Hf2CoAl8 in P4/mmm; DFT (r2SCAN); elastic constant (C11) 233 GPa; elastic constant (C12) 56.5 GPa; elastic constant (C13) 65.1 GPa; elastic constant (C33) 240 GPa; elastic constant (C44) 78.4 GPa; elastic constant (C66) 77.6 GPa
monoclinic SrBiO3; DFT (r2SCAN); elastic constant (C44) 58.6 GPa; elastic constant (C55) 47.0 GPa; elastic constant (C66) 64.0 GPa; elastic constant (C15) 0.4 GPa; elastic constant (C25) 7.8 GPa; elastic constant (C35) -9.8 GPa
barium gallium selenide Ba5Ga2Se8 in Cmce, no. 64; r²SCAN+rVV10; elastic constant (C11) 65.4 GPa; elastic constant (C12) 28.2 GPa; elastic constant (C13) 24.5 GPa; elastic constant (C22) 61.6 GPa; elastic constant (C23) 16.4 GPa; elastic constant (C33) 68.0 GPa
B2 TbMg; DFT (r2SCAN); elastic constant (C11) 50.1 GPa; elastic constant (C12) 35.4 GPa; elastic constant (C44) 39.5 GPa